Simulation summary

1. Ni5Na3O10Br2 (P1): r²SCAN+U formation energy from the elements -1.06 eV atom⁻¹
2. silicon(II) chloride (R-3): r²SCAN+D4 formation energy from the elements -1.15 eV atom⁻¹
3. PdCs2O2 (Immm): DFT-PBE formation energy from the elements -0.87 eV atom⁻¹
4. Sc3Li3As4 (R-3m): DFT-r2SCAN formation energy from the elements -1.25 eV atom⁻¹
5. NiGdSb (P6_3/mmc): DFT-r2SCAN formation energy from the elements -0.88 eV atom⁻¹
6. Ga5CoGd3 (P-62m): DFT-r2SCAN formation energy from the elements -0.62 eV atom⁻¹
7. Zn(CN)2 (P-43m): r²SCANh formation energy from the elements 0.16 eV atom⁻¹ [expt.: Zn(CN)2 (phase not stated): formation enthalpy = 22.9 kcal/mol (single crystal, 298.15 K)]
8. GdPd3Te4 (Pm-3n): DFT-r2SCAN formation energy from the elements -0.66 eV atom⁻¹
9. Cr7Se9Br3 (Cm): DFT-r2SCAN formation energy from the elements -0.86 eV atom⁻¹
10. indium triiodide (C2/m): optB86b-vdW formation energy from the elements -0.42 eV atom⁻¹ [expt.: InI3 (P21/c): formation enthalpy = -57 kcal/mol (298 K)]
11. LiCd2GaS4 (I-4): r²SCANh formation energy from the elements -1.03 eV atom⁻¹
12. TiAg2F7 (P2_1): r²SCAN+U formation energy from the elements -2.45 eV atom⁻¹
13. Th2LaPS4 (Pmc2_1): DFT-r2SCAN formation energy from the elements -2.10 eV atom⁻¹
14. Rh8Li (P-3m1), spin polarisation off: DFT-r2SCAN formation energy from the elements -0.01 eV atom⁻¹
15. TcFeSr2O6 (I4/m): r²SCAN+U formation energy from the elements -2.46 eV atom⁻¹
16. boron(III) fluoride (P4_12_12): r²SCAN+D4 formation energy from the elements -3.00 eV atom⁻¹